Simulation summary

The (112̄0) face of rhombohedral Au1 Ni2 Sn4 (R3̄m) (6.3 Å film) was studied in BEEF-vdW, where its WF equals 4.5 eV.

Neutral N in an interstitial position in tetragonal C1 Ca1 La2 Sn1 (P4/mmm) (30-atom cell, from the pure elements) was studied in DFT-HSE06 (remark: doubtful: it includes the strain energy of another functional's geometry), where its energy of formation equals -0.1 eV.

Sb on the Pb site in hexagonal Cu1 Hf5 Pb3 (P6₃/mcm) (1 in 12) was studied in SG4, where its electronic density of states near the Fermi level (within about 0.4 eV) equals 0.714 states/eV per atom.

Within DFT-r2SCAN, a neutral Ca-on-Ba antisite defect in tetragonal Au3 Ba2 Ca1 Sn4 (P4̄m2) (30-atom cell) is found to have an avg. 1NN radial relaxation around the defect (+ outward, − inward) of -0.040 Å and a greatest distance moved by any host atom of 0.283 Å.

Within DFT-HSE06, monoclinic Co6 Ga4 Ge1 Sn3 (C2) (remark: doubtful: it includes the strain energy of another functional's geometry) is found to have a ΔHf of 0.0 eV per atom.

Within DFT-r2SCAN, GeGaF5 (C2/c) is found to have a me* of 1.41 mₑ.

YSc3Al4O12 (Pm) was studied in DFT-HSE06, where its volume per atom equals 9 Å³ per atom.

Within DFT-r2SCAN, tetragonal Al1 Ge2 Pd7 (I4/mmm) is found to have a unit-cell parameter a of 3.999 Å and a unit cell dimension c of 19.51 Å.